Crystal; Space group; Functional; Remark; Energy of mixing from SrTiO3 and SrTaO3 in the Pm-3m structure [meV/atom]
Sr2TaTiO6; Fm-3m; PBEsol; doubtful: the cell and its end members may not have kept one structure; -48.52